* Fe<sub>5</sub>Si<sub>7</sub> in No. 107, -1% biaxial strain in the (001) plane: SevenNet-l3i5 (machine-learned potential) energy relative to the unstrained structure 1.802 meV atom⁻¹, average of the two in-plane principal stresses (tension taken as positive) -2.383 GPa
* CsRbNaYCl6 in F-43m, -1.6% biaxial strain in the (001) plane: DFT (LDA) conduction-band effective mass 1.27 m0
* In3Ga4AlP8 in Pm, +6.75% shear strain between [100] and [010]: PET-OMAD-S (machine-learned potential) energy relative to the unstrained structure 7.656 meV atom⁻¹, shear stress 1.651 GPa
* kesterite Ag<sub>2</sub>S<sub>4</sub>SiZn, -4.5% biaxial strain in the (001) plane: DFT-PBEsol cell volume per atom 20 Å^3/atom